Computed values

r2SCAN meta-GGA gives InSiSe (R-3m) a net magnetization of 0.00 μB/atom.
HSEsol gives GeTeO5 (C2/c) a net magnetization of 0.00 μB/atom.
r²SCAN+rVV10 predicts that SrAl2Ge2As2 (R-3m) has a net magnetization of 0.00 μB/atom.
r²SCAN+rVV10 gives YAg3Se3 (P-1) a net magnetization of 0.00 μB/atom.